DFT results

GGA-PBEsol predicts that rhombohedral WIr$_3$O$_8$ in R$\bar{3}$, No. 148 has a formation energy of -1.12 eV/atom.